## CHCHCCH(ads) → C$_2$H$_2$(ads) + CHC(ads) on Ir(100)
rev-vdW-DF2 results
transition-state C–C bond length for the bond being broken: 1.99 Å
magnitude of the imaginary frequency at the transition state in the rigid-slab approximation: 527 cm^-1
Bader charge on the adsorbate in the transition state (net): -0.66 e
ZPE correction to E$_a$,fwd: -0.08 eV